Calculated properties

Q: What does r2SCAN on HSE06 geometries give for Y on Hf's site in monoclinic HfO2 (P21/c) (charge +1, spin 1, about C1 symmetry, nucleus: Hf with 7 O at 2.04 to 2.18 Å, 3.82 Å from the atom with the most spin) (remark: a lower, rearranged state exists)?
A: The net spin on the atom (in its Voronoi cell) is -0.022 electrons.

Task: estimate the HSE06 result for Pb_Si in α-quartz SiO2 (P3221, No. 154) (charge +1, spin 1/2, about C1 symmetry, nucleus: Si with 4 O at 1.60 to 1.64 Å, 3.35 Å from the atom with the most spin) (remark: HSE06, which gave the structure, may spread the hole too far).
Answer: net spin on the atom (in its Voronoi cell) -0.001 electrons and net p spin on the atom (in its PAW sphere) -0.001 electrons

Q: What does r2SCAN on HSE06 geometries give for Au on Si's site next to C on Si's site in diamond cubic Si (Fd-3m) (charge 0, spin 1/2, about Cs symmetry, nucleus: Si with 4 Si at 2.36 Å, 3.87 Å from the atom with the most spin)?
A: The net spin on the atom (in its Voronoi cell) is 0.023 electrons.

Q: What does HSE06 give for V_Si in sinoite (Si2N2O) (charge +1, spin 1/2, about C1 symmetry, nucleus: Si with 1 O at 1.62 Å and 3 N at 1.72 to 1.73 Å, 4.3 Å from the atom with the most spin) (remark: the state is in doubt)?
A: The net spin on the atom (in its Voronoi cell) is 0.000 electrons.

Task: estimate the HSE06 result for Fe_Si in β-Si3N4 (charge -1, spin 5/2, about Cs symmetry, nucleus: Fe with 4 N at 1.89 to 1.90 Å, part of the defect and with the most spin).
Answer: net spin on the atom (in its Voronoi cell) 4.103 electrons, net s spin on the atom (in its PAW sphere) 0.017 electrons, net p spin on the atom (in its PAW sphere) 0.096 electrons and net d spin on the atom (in its PAW sphere) 3.913 electrons

Task: estimate the DD-PBE0 on HSE06 geometries result for a F_i-N_C pair in 4H-SiC (4H polytype, charge +1, spin 1/2, on the quasi-cubic site of C, about Cs symmetry, nucleus: Si with 1 N at 1.79 Å and 3 C at 1.86 to 1.88 Å, 1.79 Å from the atom with the most spin, mean of 2 alike) (remark: this charge is never the stable one).
Answer: net spin on the atom (in its Voronoi cell) 0.002 electrons

Task: estimate the PBEsol on HSE06 geometries result for Ru on In's site in bixbyite In2O3 (Ia-3) (charge +2, spin 3/2, on the In site with 6 O at a mean 2.18 Å, about S6 symmetry, nucleus: In with 6 O at 2.10 to 2.33 Å, 3.36 Å from the atom with the most spin, mean of 6 alike).
Answer: net spin on the atom (in its Voronoi cell) 0.013 electrons

Task: estimate the r2SCAN on HSE06 geometries result for Ge_i in diamond-cubic Ge (Fd-3m, No. 227) (at the measured lattice, charge +1, spin 1/2, about Cs symmetry, nucleus: Ge with 4 Ge at 2.43 to 2.50 Å, 3.63 Å from the atom with the most spin) (remark: this charge is never the stable one).
Answer: net spin on the atom (in its Voronoi cell) 0.065 electrons

Q: What does r2SCAN on HSE06 geometries give for a H_i-P_Si pair in zinc-blende SiGe (an ordered alloy, charge +1, spin 1/2, about C3v symmetry, nucleus: H with 1 P at 1.50 Å and 1 Ge at 1.85 Å, part of the defect, 1.85 Å from the atom with the most spin) (remark: this charge is never the stable one)?
A: The net spin on the atom (in its Voronoi cell) is 0.133 electrons.